formula; space group; functional; remark; elastic stiffness c11 [GPa]; elastic stiffness c12 [GPa]; elastic stiffness c13 [GPa]; elastic stiffness c33 [GPa]; elastic stiffness c44 [GPa]
TiNb2GaC3; R3m; MACE-MPA-0 (machine-learned potential); doubtful: the cell is unstable against strain in DFT; 271.1; 190.8; 145.6; 212.0; 10.30
Rb4AgH5; R-3m; hybrid DFT (HSE06); doubtful: the cell is unstable against strain in DFT; -37.89; 73.73; 9.78; 37.16; 10.88
SnHg2ZnS4; I-42m; DFT-PBEsol; doubtful: the cell is unstable against strain in DFT; 73.44; 57.63; 50.39; 55.89; 0.19
MoTiAl2; P4/mmm; DFT-PBEsol; doubtful: the cell is unstable against strain in DFT; 146.3; 215.7; 103.1; 250.9; 112.1
CaAlAs; I4/mmm; DFT (r2SCAN); doubtful: the cell is unstable against strain in DFT; 72.48; 67.57; 28.53; 99.36; 33.16
CsIn2ClBr2; I4/mmm; PET-MAD-S 1.6 (machine-learned potential); -; 24.49; 19.02; 6.12; 30.68; -18.80
YNbGe; P4/nmm; DFT-PBEsol; doubtful: the cell is unstable against strain in DFT; 118.6; 143.9; 67.96; 192.5; 65.52
TeAsF; P3m1; BEEF-vdW; -; -96.30; 204.9; 12.43; 18.55; 7.65